According to r2SCAN, OsGa2 (Fddd) has a magnetic moment of 0.0 μ_B/atom.
According to r2SCAN, TaP (I41md) has a theoretical density of 11.19 g/cm3, an E_compound − E_competing phases of -189 meV atom⁻¹, a crystal binding energy relative to isolated atoms of 6.70 eV atom⁻¹ and a density of states at the Fermi energy of 0.04 per eV per atom. Experiment gives TaP (I41md) a density of 11.143 g/cm³ (X-ray).